DFT results

SnF₄ (001), reaction Sn(C2H5)* + F* + C2H6(g) → Sn(C2H5)2* + HF(g) at a top Sn atom (originally bonded to 6 F), 1.65 nm² cell
functional: ωB97M-V//r2SCAN+rVV10
remark: not checked against measurements; a state may be metastable
ligand uptake energy (negative = exothermic): 1.86 eV

α-AlF3(01-12) at its sixfold site, reaction AlCl2* + F* + SiCl4(g) → AlCl3* + SiFCl3(g) at a top Al atom (originally bonded to 6 F), 1.92 nm² cell
functional: HSE06-D3(BJ)//r2SCAN+rVV10
remark: not checked against measurements; a state may be metastable
ligand uptake energy (negative = exothermic): 0.63 eV

HfF₄ (100), reaction Hf(OH)3* + F* + H2O(g) → Hf(OH)4* + HF(g) at a top Hf atom (originally bonded to 6 F), 1.52 nm² cell
functional: RPBE//r2SCAN+rVV10
remark: not checked against measurements
ligand uptake energy (negative = exothermic): 0.55 eV

GaF₃(01-12) with an extra GaF₃ formula unit, reaction GaBr* + F* + SiBr4(g) → GaBr2* + SiFBr3(g) at the added Ga atom (originally bonded to 6 F), 2.01 nm² cell
functional: RPBE//r2SCAN+rVV10
remark: not checked against measurements; a state may be metastable
ligand uptake energy (negative = exothermic): -0.66 eV

amorphous ZrF4, reaction Zr(acac)3* + F* + Sn(acac)2(g) → Zr(acac)4* + SnF(acac)(g) at a top Zr atom (originally bonded to 6 F), 1.39 nm² cell
functional: rev-vdW-DF2//r2SCAN+rVV10
remark: not checked against measurements; a state may be metastable; crowded by its periodic images; one site of one small amorphous model
ligand uptake energy (negative = exothermic): 0.60 eV

SrF₂ (111), reaction Sr(CH3COO)* + F* + CH3COOH(g) → Sr(CH3COO)2* + HF(g) at a top Sr atom (originally bonded to 7 F), 1.29 nm² cell
functional: RPBE//r2SCAN+rVV10
remark: not checked against measurements
ligand uptake energy (negative = exothermic): 0.61 eV

fluorinated m-ZrO₂(-111) with 18.0 F/nm², reaction Zr(acac)3* + F* + Sn(acac)2(g) → Zr(acac)4* + SnF(acac)(g) at a top Zr atom (originally bonded to 6 F; already out on the surface, 6.4 Å from its lattice site), in a rebuilt form of the surface, 1.33 nm² cell
functional: ωB97M-V//r2SCAN+rVV10
remark: not checked against measurements; a state may be metastable; crowded by its periodic images; the surface has many rebuilt forms, and lower ones may exist; the surface is metastable, as it has a lower form
ligand uptake energy (negative = exothermic): 0.34 eV